First-principles data

amorphous InGaZnO₄ with a low mass density of 5.24 g cm⁻³, Ga atom (neighbours O at 1.84, 1.89, 1.97 and 2.15 Å; H at 1.65 Å; nearest metal In at 3.03 Å; 1.65 Å from the defect) at an O vacancy holding one H (charge -1; as H on metal; the missing O was bonded to 1 In, 1 Ga and 1 Zn; nearest metals Ga at 1.7 Å, Zn at 1.9 Å, Zn at 2.9 Å, In at 3.2 Å and In at 3.6 Å) by DFT (r2SCAN) (remark: such values missed their lab check; a learned potential made the glass; it may ionize in a larger cell; metals trap two of the electrons, and in HSE06 such forms are almost never as stable as charge +1; the sign means little, as η is near 1) -> quadrupole coupling C_Q of ⁷¹Ga -11.7 MHz, field-gradient asymmetry η 0.86